{"compound": "oxygen vacancy with 2 incorporated hydrogen atoms near the interface of monoclinic HfO₂(001) on amorphous SiO₂", "system": "z = 0.7 Å into m-HfO₂, with z = 0 at interface 1", "method": "TASK", "remark": "one site in one model; a metastable level in HSE06; the passivant doesn't stay bonded at the defect; a nearby site is lower; a lower state of another sort isn't counted; its depth differs with its charge; the same calculation in HSE06 missed its lab check", "trap energy above the monoclinic HfO₂ valence band, +4/+3 transition [eV]": 2.90}